Computed values

We ran r2SCAN meta-GGA on Os₂AcCaN₄ in I4/mmm and found that its theoretical bandgap energy is 0.0 eV. When PaPtRbS₃ in Cmcm is calculated with HSE06 hybrid DFT, the theoretical bandgap energy is 1.4 eV.